Zr2Ir3Al2 in R-3m by PBEsol => volume 17 Å³ per atom
ordered In₀.₅Al₀.₅N in R3m, (10-10) biaxial strain, ε = -1.5% by PBEsol => computed smallest direct gap 0.836 eV [observed: In0.5Al0.5N (alloy, wurtzite, P63mc): optical gap = 2.56 eV (film, sputtered on sapphire, degenerate n-type 10^20-10^21 cm-3, Burstein-Moss shifted)]
ordered MgAsS₂Br₀.₅Cl₀.₅ in Cm by r2SCAN => energy of formation -1.0 eV per atom
ZrLa₂MgO₆ in R-3 by LDA (remark: doubtful) => mean electron mass 1.40 electron masses
MgCl₂ in I-42d by PBEsol (remark: doubtful) => lattice constant a 6.051 Å, lattice constant c 10.10 Å, density 1.710 g/cm³ [observed: MgCl2 (hexagonal, R-3m): density = 2.333 g/cm³ (calculated from X-ray cell)]
SnAg₂Ni₂Sb in P4mm, same cell size and shape as Ag₂Au₂SnSb by HSE06 => density of states within about 0.2 eV of the Fermi level 0.475 states/eV per atom
ordered In₀.₇₅Al₀.₂₅Sb₀.₂₅As₀.₇₅ in Pm by rev-vdW-DF2 (remark: doubtful: it includes the strain energy of another functional's geometry) => energy of formation -0.2 eV per atom
CaMg2Cd2 in I4/mmm, on the lattice of CaMg2Zn2 by HSE06 => computed band gap 0.0 eV
WBi₂O₆ in Aea2, at p = 8 GPa by r2SCAN => change in volume -8.291 %
N4I3BrCl4 in P-1 by HSE06+D3(BJ) (remark: doubtful) => hole mass (harmonic mean over directions) 1.181 m_e
LiI in P-3m1 by rVV10 => computed smallest direct gap 3.752 eV [observed: LiI (rock salt, Fm-3m): band gap = 6.1 eV (mostly low-temperature values)]
SnPbBa₂Se₃S in Pm by PBEsol => elastic Debye temperature 197.9 K
AuNb₂C in R-3m by PBEsol => resistivity times mean free path, ρλ (mean over directions) 10.90 10⁻¹⁶ Ω m², resistivity times mean free path, ρλ (in the basal plane) 9.211 10⁻¹⁶ Ω m², resistivity times mean free path, ρλ (along c) 17.24 10⁻¹⁶ Ω m², Poisson's ratio (Hill average) 0.311, longitudinal speed of sound in a polycrystal 5.452 km/s, transverse speed of sound in a polycrystal 2.854 km/s
RuCu3Al4 in P4/mmm by r²SCAN+rVV10 => volume 13 Å³ per atom
Pt₂BaAs in I-42d by LAK => volume 29 Å³ per atom
CaCo2Si2 in I4/mmm by RPA@r²SCAN => energy of formation -0.5 eV per atom
B11 TiAg in P4/nmm by PBEsol+DMFT => largest lasting moment of a d shell in the paramagnet 0.065 μB, largest instantaneous moment of a d shell 1.672 μB, mass enhancement of the quasiparticles 1.129
ordered K₀.₅Na₂.₅H₂F in Cm by r2SCAN => density 1.879 g/cm³, mean distance to the nearest neighbour 2.366 Å, lattice constant a 17.89 Å, lattice constant b 3.426 Å, lattice constant c 5.993 Å, β of the conventional cell 109.4 °
B5N4As in I-4 by GFN1-xTB (tight binding) => mean electron mass 0.69 electron masses
Y2Br4ICl in Cm by r²SCAN+D3(BJ) => volume 36 Å³ per atom
VNbBr₆ in I4/mmm by BLYP => energy of formation -0.9 eV per atom
IrGaGe in F-43m, on the lattice of CoGaGe by r2SCAN (remark: without LO-TO splitting) => top optical phonon 245 cm⁻¹
Zn₄PbS₂Se₃ in R3m by HSE06 (remark: without LO-TO splitting) => top optical phonon 328 cm⁻¹
NbTa₂ in P4/nmm by LDA => energy of formation 0.0 eV per atom